{"formula": "TlLa5Se8", "sg": "I-4", "observed": "TlLa5Se8 (Th3P4 type, I-43d): density = 6.64 g/cm³ (X-ray)", "xc": "r2SCAN+rVV10", "density [g/cm³]": 6.69, "energy above competing phases [meV/atom]": -10, "cohesive energy [eV/atom]": 5.39}